Task: estimate the r2SCAN+rVV10 result for Sr₁₁P₁₀ (space group Immm, orthorhombic).
Answer: electron DOS mass mde 1.9 mₑ, effective conduction band density of states (300 K) 6.4e+19 per cm³, ΔE to next CB 0.43 eV, hole effective mass mh* 0.36 mₑ, density of states effective mass of holes 0.41 mₑ and valence band effective density of states Nv at 300 K 6.5e+18 per cm³